Calculated properties

Within r2SCAN+D3(BJ)-ATM+SOC, a Tl substitutional on Al (4-fold site) in Ag4Al3Sr2Zn (space group #115) (1-in-12 replacement) (remark: doubtful: it includes the strain energy of another functional's geometry) is found to have a ΔE_sub of 0.1 eV.
Within DFT-PBEsol, Pt substituting for Ge (site 2 of 2) in GeS2 (space group Fdd2) (1 in 12) is found to have a ΔE_sub of 2.1 eV.
Within optPBE-vdW, Pd substituting for Bi (site 2 of 2) in SrBi2O4 (space group C2/m) (1 in 8) (remark: doubtful: it includes the strain energy of another functional's geometry) is found to have a ΔE_sub of 2.7 eV.
Zn substituting for Ga in Ba2InGaO5 (space group Ima2) (1 in 4) was studied in DFT (r2SCAN) (remark: doubtful: it includes the strain energy of another functional's geometry), where its ΔE_sub equals 3.0 eV.
Hg substituting for Al (next to 1 Cl) in Al2Te2ClI (space group Cm) (1 in 12) was studied in r2SCAN+D3(BJ)-ATM, where its ΔE_sub equals 2.8 eV.
Ge substituting for As (next to 4 Al) in GaAl3PAs3 (space group Amm2) (1 in 18) was studied in AM05 (remark: doubtful: it includes the strain energy of another functional's geometry), where its ΔE_sub equals 1.9 eV.
Within hybrid DFT (HSE06), a Te substitutional on S in orthorhombic AgCNS (space group #58) (1-in-8 replacement) is found to have a ΔE_sub of 0.6 eV.
Hf substituting for Pt (site 1 of 3) in PtS (space group P42/m) (1 in 16) was studied in BLYP (remark: doubtful: it includes the strain energy of another functional's geometry), where its ΔE_sub equals -1.9 eV.
A Ta substitutional on Sn in Cu3Sn (space group #194) (1-in-6 replacement) was studied in DFT (r2SCAN) (remark: doubtful), where its ΔE_sub equals 1.3 eV.
An I substitutional on Te (next to 3 Mo) in ordered W0.5Mo0.5Te2 (space group #187) (1-in-16 replacement) was studied in PET-MAD-S 1.6 (machine-learned potential) (remark: doubtful: it includes the strain energy of another functional's geometry), where its ΔE_sub equals 0.8 eV.
A Ti substitutional on Hf in HfNb2P (space group #63) (1-in-6 replacement) was studied in MACE-MPA-0 (machine-learned potential), where its ΔE_sub equals 0.3 eV.
Within DFT-PBEsol, a S substitutional on Cl in a sheet of ClSbSe (1-in-12 replacement) is found to have a ΔE_sub of 1.6 eV.
Ag substituting for Mg in Mg2Rh (space group I4/mcm) (1 in 16) was studied in DFT (r2SCAN), where its ΔE_sub equals 1.0 eV.
A Pb substitutional on Sn in Ruddlesden-Popper Ba2O4Sn (space group #139) (1-in-5 replacement) was studied in DFT (r2SCAN), where its ΔE_sub equals 2.8 eV.
A Se substitutional on Sn (6-fold site) in O4Sn3 (space group #14) (1-in-12 replacement) was studied in hybrid DFT (HSE06) (remark: doubtful: it includes the strain energy of another functional's geometry), where its ΔE_sub equals 5.2 eV.
Within DFT (r2SCAN), N substituting for S in K2Li2SSe (space group P4mm) (1 in 4) is found to have a ΔE_sub of 5.3 eV.
Within hybrid DFT (HSE06), Nb substituting for V in C15 TaV2 (space group Fd-3m) (1 in 16) is found to have a ΔE_sub of 0.3 eV.
Within DFT (LDA), a S substitutional on Te (4-fold site) in AgTe8V4 (space group #119) (1-in-16 replacement) (remark: doubtful: it includes the strain energy of another functional's geometry) is found to have a ΔE_sub of -0.7 eV.
Within DFT (r2SCAN), a Br substitutional on Se (site 1 of 2) in BaLi2SSe3Si (space group #8) (1-in-12 replacement) is found to have a ΔE_sub of 1.0 eV.
A Sn substitutional on Mg in ilmenite-type GeMgO3 (space group #148) (1-in-8 replacement) was studied in DFT-PBEsol, where its ΔE_sub equals 5.5 eV.
Within hybrid DFT (HSE06), a Sb substitutional on Bi in BiGdO4 (space group #15) (1-in-4 replacement) is found to have a ΔE_sub of -2.3 eV.
Within DFT (r2SCAN), Cd substituting for Mn in BaMnFeAs2 (space group I-4m2) (1 in 5) (remark: doubtful) is found to have a ΔE_sub of 0.5 eV.
A Mg substitutional on In (7-fold site) in In4Pt3 (space group #166) (1-in-16 replacement) was studied in PET-OMAD-S (machine-learned potential), where its ΔE_sub equals -0.3 eV.
Within DFT (r2SCAN), a Co substitutional on Cr in CrNNb (space group #129) (1-in-8 replacement) (remark: doubtful) is found to have a ΔE_sub of 0.1 eV.